Calculations on an O atom (bonded to 2 In and 1 Ga at 1.83 to 2.20 Å) in amorphous In-Ga oxide (In:Ga = 1:2) (defect-free, quenched sample 7) with r²SCAN with semicore states (remark: such values missed their lab check; a learned potential made the glass; the sign means little, as η is near 1) yield a nuclear quadrupole coupling constant C_Q of ¹⁷O of 3.60 MHz. With r²SCAN with semicore states, we obtain for an O atom (bonded to 1 Ga and 2 Zn at 1.81 to 1.95 Å) in a-Ga-Zn-O (cation ratio Ga:Zn = 5:1) (defect-free, quenched sample 4) (remark: such values missed their lab check; a learned potential made the glass) a nuclear quadrupole coupling constant C_Q of ¹⁷O of 5.19 MHz. Calculations on an O atom (bonded to 3 Ga and 1 Zn; 2.69 Å from the defect) at an O vacancy (charge 0; the missing O was bonded to 2 Ga and 1 Zn; nearest metals Ga at 1.4 Å, Ga at 1.5 Å, Zn at 2.1 Å, Zn at 3.1 Å and Ga at 3.1 Å) in a-Ga-Zn-O (cation ratio Ga:Zn = 2:1) with HSE06 on r²SCAN geometries (remark: such values missed their lab check; a learned potential made the glass) yield a nuclear quadrupole coupling constant C_Q of ¹⁷O of 3.27 MHz. Calculations on an O atom (bonded to 1 Ga and 3 Zn; 3.93 Å from the defect) at interstitial H (charge -1; as H on metal; nearest metals Zn at 1.7 Å, Zn at 1.8 Å, Ga at 3.1 Å, Zn at 3.1 Å and Ga at 3.2 Å) in amorphous In-Ga-Zn oxide (In:Ga:Zn = 3:2:1) with HSE06 on r²SCAN geometries (remark: such values missed their lab check; a learned potential made the glass; usually not the lowest form at this charge) yield a nuclear quadrupole coupling constant C_Q of ¹⁷O of -2.26 MHz. Calculations on an O atom (of a hydroxyl; neighbours In at 2.08 Å (which has 5 O), In at 2.24 Å (6 O); H at 0.990 Å; 0.99 Å from the defect) at interstitial H (charge -1; as a hydroxyl; nearest metals In at 2.6 Å, In at 2.6 Å, In at 3.0 Å, In at 3.0 Å and Ga at 3.2 Å) in a-In-Ga-O (cation ratio In:Ga = 3:1) with LAK on r²SCAN geometries (remark: such values missed their lab check; a learned potential made the glass; it may ionize in a larger cell; metals trap two of the electrons, and in HSE06 such forms are almost never as stable as charge +1; includes a lasting rearrangement of the glass) yield a nuclear quadrupole coupling constant C_Q of ¹⁷O of 6.16 MHz and an asymmetry parameter of the nuclear quadrupole interaction of 0.59. With r2SCAN, we obtain for an O atom (bonded to 1 In and 2 Ga; 3.19 Å from the defect) at an O vacancy (charge 0; the missing O was bonded to 2 In and 1 Zn; nearest metals In at 1.8 Å, Zn at 2.0 Å, In at 2.1 Å, In at 3.5 Å and Ga at 3.5 Å) in amorphous oxide with a metal composition of In:Ga:Zn = 4:2:3 (remark: such values missed their lab check; a learned potential made the glass) a nuclear quadrupole coupling constant C_Q of ¹⁷O of 5.20 MHz and an asymmetry parameter of the nuclear quadrupole interaction of 0.15. With HSE06 on r²SCAN geometries, we obtain for an O atom (bonded to 1 Ga and 2 Zn; 3.22 Å from the defect) at an O vacancy (charge +2; the missing O was bonded to 1 Ga and 3 Zn; nearest metals Zn at 2.2 Å, Zn at 2.3 Å, Zn at 2.3 Å, Ga at 2.7 Å and Zn at 3.2 Å) in amorphous In-Ga-Zn oxide (In:Ga:Zn = 1:1:2) (remark: such values missed their lab check; a learned potential made the glass) a nuclear quadrupole coupling constant C_Q of ¹⁷O of 4.79 MHz. With LAK on r²SCAN geometries, we obtain for an O atom (bonded to 3 In; 3.12 Å from the defect) at an O vacancy holding one H (charge +1; as H on metal; the missing O was bonded to 2 In and 1 Ga; nearest metals Ga at 1.7 Å, In at 2.2 Å, In at 2.3 Å, In at 3.6 Å and In at 3.7 Å) in a-In-Ga-O (cation ratio In:Ga = 1:1) (remark: such values missed their lab check; a learned potential made the glass) a nuclear quadrupole coupling constant C_Q of ¹⁷O of 5.39 MHz. Calculations on an O atom (bonded to 3 In and 1 Ga; 2.68 Å from the defect) at an O vacancy (charge +2; the missing O was bonded to 2 In and 1 Ga; nearest metals Ga at 1.7 Å, In at 2.1 Å, In at 2.3 Å, In at 3.2 Å and Ga at 3.3 Å) in amorphous oxide with a metal composition of In:Ga:Zn = 3:1:1 with HSE06 on r²SCAN geometries (remark: such values missed their lab check; a learned potential made the glass; the sign means little, as η is near 1) yield a nuclear quadrupole coupling constant C_Q of ¹⁷O of -3.43 MHz. With r²SCAN with semicore states, we obtain for an O atom (bonded to 1 In and 3 Zn at 1.95 to 2.17 Å) in a-In-Zn-O (cation ratio In:Zn = 1:2) (defect-free, quenched sample 7) (remark: such values missed their lab check; a learned potential made the glass) a nuclear quadrupole coupling constant C_Q of ¹⁷O of -1.96 MHz. With HSE06 on r²SCAN geometries, we obtain for an O atom (bonded to 2 In, 1 Ga and 1 Zn; 3.08 Å from the defect) at an O vacancy holding one H (charge -1; as H on metal; the missing O was bonded to 3 In; nearest metals In at 1.7 Å, In at 1.7 Å, In at 2.2 Å, Zn at 3.1 Å and Zn at 3.3 Å) in low-density amorphous structure of InGaZnO4 at 4.75 grams per cubic centimetre (remark: such values missed their lab check; a learned potential made the glass; it may ionize in a larger cell; metals trap two of the electrons, and in HSE06 such forms are almost never as stable as charge +1; the sign means little, as η is near 1) a nuclear quadrupole coupling constant C_Q of ¹⁷O of -2.87 MHz. With r2SCAN, we obtain for an O atom (bonded to 3 Ga; 2.65 Å from the defect) at interstitial H (charge -1; as H on metal; nearest metals Ga at 1.6 Å, Ga at 2.1 Å, In at 2.9 Å, Ga at 3.0 Å and Ga at 3.0 Å) in a-In-Ga-O (cation ratio In:Ga = 1:5) (remark: such values missed their lab check; a learned potential made the glass; usually not the lowest form at this charge) a nuclear quadrupole coupling constant C_Q of ¹⁷O of 5.08 MHz and an asymmetry parameter of the nuclear quadrupole interaction of 0.78. With LAK on r²SCAN geometries, we obtain for an O atom (bonded to 3 In and 1 Ga at 1.95 to 2.22 Å) in a-In-Ga-O (cation ratio In:Ga = 2:1) (defect-free, quenched sample 7) (remark: such values missed their lab check; a learned potential made the glass) a nuclear quadrupole coupling constant C_Q of ¹⁷O of -1.81 MHz. Calculations on an O atom (bonded to 2 Ga and 2 Zn; 3.98 Å from the defect) at an O vacancy holding one H (charge +1; as H on metal; the missing O was bonded to 1 In, 1 Ga and 1 Zn; nearest metals Zn at 1.9 Å, In at 2.2 Å, In at 3.0 Å, Zn at 3.1 Å and Zn at 3.1 Å) in amorphous oxide with a metal composition of In:Ga:Zn = 2:1:3 with r2SCAN (remark: such values missed their lab check; a learned potential made the glass; includes a lasting rearrangement of the glass) yield a nuclear quadrupole coupling constant C_Q of ¹⁷O of -4.11 MHz and an asymmetry parameter of the nuclear quadrupole interaction of 0.67. With HSE06 on r²SCAN geometries, we obtain for an O atom (bonded to 3 In; 3.77 Å from the defect) at an O vacancy (charge 0; the missing O was bonded to 3 In; nearest metals In at 1.8 Å, In at 1.9 Å, In at 2.4 Å, Zn at 3.0 Å and In at 3.8 Å) in a-In-Zn-O (cation ratio In:Zn = 5:1) (remark: such values missed their lab check; a learned potential made the glass) a nuclear quadrupole coupling constant C_Q of ¹⁷O of 4.53 MHz. Calculations on an O atom (bonded to 1 In, 2 Ga and 1 Zn; 3.92 Å from the defect) at an O vacancy holding one H (charge +1; as H on metal; the missing O was bonded to 3 In and 1 Zn; nearest metals In at 2.2 Å, In at 2.5 Å, Zn at 2.5 Å, In at 2.5 Å and In at 3.0 Å) in amorphous oxide with a metal composition of In:Ga:Zn = 1:3:6 with HSE06 on r²SCAN geometries (remark: such values missed their lab check; a learned potential made the glass) yield a nuclear quadrupole coupling constant C_Q of ¹⁷O of -1.54 MHz.